## amorphous HfO2 surface at a coverage of 6.7 OH per nm², C atom (bonded to H and 2 C; one of 5 alike) of intact adsorbed PhSH, coverage 0.84 per nm²
HSE06 ΔSCF on r²SCAN+rVV10 geometries results
remark: not checked against measurements; one small patch, and a learned potential made the glass
core-level C 1s binding-energy shift (relative to C bonded to H and 2 C in gaseous PhSH, a mean over 5 such atoms): -0.63 eV

## (101)-oriented α-cristobalite SiO2 with a single-silanol surface concentration of 4.9 × 10¹⁴ cm⁻², C atom (in C3H7Cl3MoO; bonded to 3 H and C; one of 2 alike) of the adsorbed product of the step O-MoCl4* + iPrOH → O-MoCl3(OiPr)* + HCl (earlier: MoCl5 binds at O-H and loses Cl as HCl), coverage 0.61 per nm²
PBEsol ΔSCF on r²SCAN+rVV10 geometries results
remark: not checked against measurements; the product may have lower forms
C 1s core-level shift (CLS) relative to C bonded to 3 H and C in gas-phase iPrOH, averaged over 2 such atoms: -0.24 eV